formula & case & theory & remark & result \\
\hline
Rh(CH$_2$CHCH$_2$)$_3$ adsorbed on Rh(111) with an H precoverage of 5.1 nm⁻² & in-plane cell area 1.57 nm² & optB88-vdW//rev-vdW-DF2 & the same calculation in rev-vdW-DF2 missed its lab check on clean surfaces; it may split as it lands & change in adsorption energy relative to the clean surface (positive = weaker binding) 0.07 eV \\
gallium zinc oxide (amorphous, 1 Ga per 1 Zn) & Zn atom (bonded to 4 O at 1.92 to 2.08 Å), defect-free quenched configuration #6 & r2SCAN with semicore states & such values missed their lab check; a learned potential made the glass & QCC C_Q for Zn-67 -16.3 MHz \\
Si$_{0.5}$Ge$_{0.5}$(100)-(2×1):H (one H bonded to each dimer atom) & band of the Ge-H stretch of GeH bonded to two Ge and Si (one mode per cell), in-plane cell area of 1.2 nm² & r2SCAN+rVV10 & not checked against measurements; one random arrangement of the alloy & IR intensity per cell from the dynamic dipole normal to the surface 4.9 km/mol \\
HF$_2$⁻-induced splitting of Zr(OH)F$_2$-OZr(OH)$_3$ (ZrO$_2$ model cluster) at its Zr–O bond under aqueous conditions & 3 added explicit waters, c(etchant) = 1 mol/L, via initial addition of the new group to the metal & PBE0-D3(BJ)/SMD//B3LYP-D4 & this method missed its lab check; the metal has fewer neighbors than in many solids, so may react far more easily than its film; the metal may hold too few waters; ωB97M-V's barriers on metals are below measured ones; forms with a further bridge, which can be much lower, were left out & ΔG‡(25 °C, largest rise from reactants or any earlier minimum) 46.3 kJ/mol; base-10 logarithm of the per-bond Eyring rate in s⁻¹ at 25 °C and an etchant concentration of 1 mol L⁻¹ 4.7 \\